First-principles data

DFT (r2SCAN) run on CuPt3Ba2Ge4 (C222, #21), aluminum substituting for platinum (4-fold site), 1 in 9 finished: DOS near E_F (about ±0.4 eV) = 0.456 states/eV per atom
revTPSS run on Hf3N (P6322) (remark: doubtful: the average over energy may be far from the value at the Fermi level itself, and can even change the other way) finished: DOS near E_F (about ±0.4 eV) = 0.527 states/eV per atom
DFT (r2SCAN) run on HgZnCd3STe4 (P1) finished: mean atomic volume = 32 Å3/atom
evGW0@PBEsol run on SbS2 (C2/m, #12) finished: theoretical minimum direct band gap = 1.292 eV
DFT-PBEsol run on YMg2Sr (P4/mmm, #123), neutral strontium vacancy, 32-atom cell finished: DOS near E_F (about ±0.4 eV) = 0.988 states/eV per atom
r2SCAN+rVV10 run on GaCrF4 (C2/c, #15), germanium substituting for gallium, 1 in 6 finished: total spin magnetic moment of the cell = 19 Bohr magnetons, maximum site-projected spin moment = 2.722 Bohr magnetons
HSE12s run on Zr8N2O (C2/m), (010) surface, 7.6 Å film (remark: doubtful: it includes the strain energy of another functional's geometry) finished: surface energy = 2.2 J/m2
DFT (LDA) run on SnTl2F2BrCl3 (C2, #5) finished: effective mass of electrons = 0.80 mₑ